We ran LDA on r2SCAN+rVV10 geometries on a free film of θ (C2/m) Al2O3 (bare, from bulk and surface energies alone) (remark: the same calculation in r2SCAN+rVV10 missed its lab check) and found that its thickness below which it is more stable than the α (corundum, R-3c) phase (at that phase's density) is 2.3 nm.